We ran r2SCAN+rVV10 on a (1 0 0) slab of HfGeS3 (Pnma) and found that its γ_surf is 0.26 J/m2.
We ran the Bethe-Salpeter equation (on r2SCAN's bands) on yttrium thiophosphate (P-1) (gap: G0W0) and found that its S_1 exciton binding energy (BSE) is 0.461 eV, its energy spacing from the lowest singlet exciton (S_1) to the first nondark one is 0.000 meV and its exciton singlet–triplet splitting is 100.6 meV.